Computed values

PdPtOCl2 (space group #15) by MACE-MPA-0 (machine-learned potential) (remark: doubtful: it relaxed to a cell whose proportions differ from the given one's by over 8%) -> transverse sound velocity v_t of the polycrystalline aggregate 1.101 km/s, Debye temperature from elastic constants 131.2 K
Pd5Se2 (space group P-1), P substituting for Se, 1 in 8 by PET-MAD-S 1.6 (machine-learned potential) -> ΔE_sub -0.90 eV
PbSn2ZnS4 (space group P1), Al substituting for Zn, 1 in 4 by PET-OMat-S (machine-learned potential) -> ΔE_sub -0.73 eV
(110)-oriented Zr5Zn4Ga surface (space group #123), 4.4 Å slab by LDA (remark: doubtful: it includes the strain energy of another functional's geometry) -> surface energy per unit area 1.85 J m⁻²
TaSi6C7 (space group R3m) by r²SCAN+D3(BJ)+SOC -> density of electronic states g(E) within roughly 0.4 eV on either side of the Fermi level 0.134 states/eV per atom
potassium silver carbonate (KAgCO3) (space group #54), neutral carbon vacancy (VC), simulation box of 24 atoms by HSE06 -> calculated E_LUMO − E_HOMO 1.343 eV, total spin moment m_s of the cell 2 μ_B
Ba2SiSeS4 (space group Cm) by r²SCAN50 -> calculated band gap 4.50 eV
ordered In0.125Ga0.875Se0.75S0.25 (space group #156) by HSE06+D3(BJ) -> calculated widest DOS gap near the Fermi level E_F 1.767 eV, calculated E_LUMO − E_HOMO 1.767 eV